First-principles data

1. KMgBiI$_6$ (space group P312), +1.5% equibiaxial strain in (0001): r²SCANh calculated bandgap energy 3.69 eV
2. CuHgAlSe$_3$ (space group Cm): LDA (VWN) calculated bandgap energy 0.00 eV
3. 21R-SiC (space group R3m), pressure: 4 GPa: revTPSS calculated bandgap energy 1.70 eV [measured: SiC (21R, R3m) at ambient pressure: band gap 2.86 eV (4.2 K, indirect, exciton gap (exciton binding energy not added))]
4. LaRu$_{12}$B$_6$ (space group R-3m): HSE06 near-Fermi-level density of states (DOS, window half-width ≈ 0.4 eV) 0.513 states/eV per atom